First-principles data

PET-OMat-S (machine-learned potential) run on Ta4GeC3 (P-43m) finished: atomic volume = 16.4 Å³ per atom